Computed values

compound, space group, case, method, remark, result
monoclinic hafnium dioxide, -, "Cu at an interstitial site complexed with Hf-site Mg, charge 0, spin 1/2, about C1 symmetry, nucleus: O with 1 Cu at 1.95 Å and 3 Hf at 2.14 to 2.22 Å, 1.95 Å from the atom with the most spin", PBEsol on HSE06 geometries, -, isotropic hyperfine parameter a for ¹⁷O -36.2 MHz; electron–nuclear dipolar coupling constant T for ¹⁷O (A∥ = A_iso + 2T) -17.4 MHz; CQ(¹⁷O) -3.42 MHz; spin-up minus spin-down electron count in the atom's Voronoi cell 0.104 electrons
monoclinic ZrO2, P21/c, "Ga on Zr's site next to Ga on Zr's site, charge -1, spin 1/2, about C1 symmetry, nucleus: O with 4 Zr at 2.15 to 2.29 Å, 2.85 Å from the atom with the most spin", HSE06 hybrid DFT, this charge is never the stable one, isotropic hyperfine parameter a for ¹⁷O -3.37 MHz; electron–nuclear dipolar coupling constant T for ¹⁷O (A∥ = A_iso + 2T) -2.86 MHz; CQ(¹⁷O) 0.67 MHz; EFG asymmetry (Vxx − Vyy)/Vzz 0.85; spin-up minus spin-down electron count in the atom's Voronoi cell 0.014 electrons; integrated s spin density inside the atomic PAW sphere 0.001 electrons
theta-aluminium oxide, -, "Al-site Mg complexed with Al-site Mg, charge +1, spin 3/2, on the Al site with 4 O at a mean 1.77 Å and the Al site with 6 O at a mean 1.93 Å, about C1 symmetry, nucleus: O with 1 Al at 1.88 Å and 2 Mg at 1.91 to 2.06 Å, with the most spin", HSE06 hybrid DFT, -, isotropic hyperfine parameter a for ¹⁷O -15.0 MHz; electron–nuclear dipolar coupling constant T for ¹⁷O (A∥ = A_iso + 2T) -42.2 MHz; CQ(¹⁷O) -15.3 MHz; EFG asymmetry (Vxx − Vyy)/Vzz 0.17; spin-up minus spin-down electron count in the atom's Voronoi cell 0.854 electrons; integrated s spin density inside the atomic PAW sphere 0.012 electrons
beta-gallia, -, "O self-interstitial complexed with Ga-site Ti, charge 0, spin 1/2, on the Ga site with 6 O at a mean 2.00 Å, about C1 symmetry, nucleus: O with 3 Ga at 1.84 to 1.93 Å, 2.24 Å from the atom with the most spin", HSE06 hybrid DFT, this charge is never the stable one, isotropic hyperfine parameter a for ¹⁷O -31.8 MHz; electron–nuclear dipolar coupling constant T for ¹⁷O (A∥ = A_iso + 2T) -16.3 MHz; CQ(¹⁷O) 5.21 MHz; EFG asymmetry (Vxx − Vyy)/Vzz 0.34; spin-up minus spin-down electron count in the atom's Voronoi cell 0.089 electrons; integrated s spin density inside the atomic PAW sphere 0.004 electrons